r²SCAN predicts that Y₂Ba₃O₆ (I4/mmm) has a frequency of the highest polar LO mode of 647 1/cm.
r2SCAN + spin-orbit coupling gives electrons in half-Heusler PtScSb (remark: The undoped crystal's own electrons and holes change the coefficient by 10 μV/K or more up to 10¹⁸ per cm³ at 600 K and up to 10¹⁹ at 900 K, and the second set's often at heavier doping and lower temperature too. Those values, of which some even have their sign reversed, hang on the gap, and on giving electrons and holes the same relaxation time. HSE06 gives these bands a gap of 0.79 eV) a S (900 K, doping 1e+18 cm⁻³) of 110 μV/K, a S (900 K, doping 1e+19 cm⁻³) of -243 μV/K, a S (900 K, doping 1e+20 cm⁻³) of -370 μV/K and a S (900 K, doping 1e+21 cm⁻³) of -186 μV/K.
r²SCAN gives In₆AsO₁₂ (R3̄) a first moment of the normalized phonon density of states of 326 1/cm, a Debye temperature from the first moment of the phonon density of states of 626 K, a largest phonon band gap of 7 1/cm, a ZPE of 60.7 meV atom⁻¹ and a constant-volume specific heat capacity at 298 K of 0.393 J g⁻¹ K⁻¹.
r2SCAN and r2SCAN+rVV10 predicts that Mo₂WTe₄Se₂ (P3m1) has an electronic contribution to the dielectric constant of 13.7, a vibrational part of the static dielectric constant of 0.80, a refractive index (RI) of 3.70, a Δn of 1.592, a R (below Eg) of 0.330 and an electronic polarizability of 42.8 Å³ per formula unit.
r²SCAN predicts that NaGeTaO₅ (C2/c) has a mean onsite force constant of the sodium atoms of 40 N/m, a mean onsite force constant of the germanium atoms of 586 N/m, a mean onsite force constant of the tantalum atoms of 506 N/m and a mean onsite force constant of the oxygen atoms of 260 N/m.
r2SCAN+rVV10 gives InTmBa₂Se₅ (Cmc2₁) (remark: 4f levels left out) a spontaneous polarization of 28.0 μC/cm², an upper bound on the polarization switching barrier of 154 meV atom⁻¹, an upper bound on the polar well depth of 154 meV atom⁻¹, an upper limit on the intrinsic ferroelectric switching field Esw of 72.2 MV/cm and an energy of the nonpolar reference structure relative to the polar phase of 154 meV atom⁻¹.
HSE predicts that the Ni 2p3/2 core level of MnNiF₆ (R3̄) has a binding energy relative to the valence band maximum of 851.87 eV.
r2SCAN+rVV10 predicts that GaNaK₂As₂ (Ibam) has a phonon free energy Fph(50 K) of 24 meV atom⁻¹, a phonon free energy Fph(100 K) of 19 meV atom⁻¹, a phonon free energy Fph(200 K) of -4 meV atom⁻¹, a phonon free energy Fph(298 K) of -38 meV atom⁻¹, a phonon free energy Fph(600 K) of -187 meV atom⁻¹ and a phonon free energy Fph(1000 K) of -445 meV atom⁻¹.